With DFT-LDA, we obtain for Ge2TeSe4S2 in C2 a volume of 22 Å³ per atom.
With DFT (PBEsol), we obtain for CaYAgIn in F-43m a bulk modulus of 56 GPa.